DFT results

formula; case; functional; remark; E_B(Y 3d5/2) − E_B(substrate Y 3d5/2) [eV]
fluorinated bixbyite-type Y2O3(111) with 3.1 F atoms/nm² in bridge sites; "surface Y atom (bonded to 5 O, and to Cl of the adsorbate; 1.4 Å below the adsorbate-free surface's top heavy atom) beside reacted MoO2Cl2 (split into ClMoO2 (on O and Y) and Cl (on Y)), coverage 0.52 × 10¹⁴ cm⁻²"; HSE06 ΔSCF on r²SCAN+rVV10 geometries; "its lab check passed, but had no case like this; other products may be lower; less sure for a transition metal in a compound"; 0.47